Computed values

TASK predicts that a (010) film of Au4AgSn (about 13 Å thick (on the ordered crystal's own axes), with In for the outermost Au) has a D(E) averaged from about 0.2 eV below to about 0.2 eV above E_F of 0.284 states/eV per atom.

r²SCAN+D3(BJ) gives the (110) surface of Ta3In (space group P4/mmm) (12.1 Å film) a D(E) averaged from about 0.2 eV below to about 0.2 eV above E_F of 0.662 states/eV per atom.

SCAN+rVV10 predicts that a (100) slab of tetragonal Pd4Sr2As3 (space group No. 119) (t_film = 4.3 Å) (remark: doubtful) has a D(E) averaged from about 0.2 eV below to about 0.2 eV above E_F of 0.676 states/eV per atom.

r2SCAN meta-GGA predicts that a (100)-oriented slab of Cu8Au2Si (thickness t ≈ 13 Å (ordered-cell indices), Li substitution at the outermost Au sites) has a D(E) averaged from about 0.2 eV below to about 0.2 eV above E_F of 0.307 states/eV per atom.